Simulation summary

DFT-r2SCAN predicts that Zr3NiIr2In2Al (Amm2) has a Zr 4d orbital occupancy per atom of 3.0, a DOS-weighted average of E − E_F over occupied Zr 4d states of -2.56 eV, a Ni 3d orbital occupancy per atom of 8.9, a DOS-weighted average of E − E_F over occupied Ni 3d states of -1.95 eV, an Ir 5d orbital occupancy per atom of 8.0 and a DOS-weighted average of E − E_F over occupied Ir 5d states of -3.05 eV. DFT-r2SCAN gives Ba2YTaO6 (I4/m) a conduction-band effective mass of 0.71 mₑ.